O vacancy close to the o-Hf0.5Zr0.5O2(100)/a-Al2O3 heterointerface, interface 2, depth 2.9 Å into a-Al2O3, 3 aluminum neighbors | HSE06 hybrid DFT (remark: one site in one model; a metastable level; this method missed its lab check) | position of the +1/0 level above the valence-band top of orthorhombic Hf0.5Zr0.5O2: 3.90 eV | E_CBM(orthorhombic Hf0.5Zr0.5O2) − ε(+1/0): 1.67 eV | trap energy ET − EV for the +1/0 transition, with respect to the a-Al2O3 valence band: 3.53 eV | Ec − E(+1/0), amorphous Al2O3: 1.91 eV
an O vacancy with 2 N in place of 2 O beside it near the interface of orthorhombic Hf0.5Zr0.5O2(100) on amorphous SiO2, 0.3 Å into the orthorhombic Hf0.5Zr0.5O2 from interface 1 | HISS (remark: one site in one model; the defect moves or rebonds away from this site; the same calculation in HSE06 missed its lab check) | position of the +6/+5 level above the valence-band top of orthorhombic Hf0.5Zr0.5O2: 1.31 eV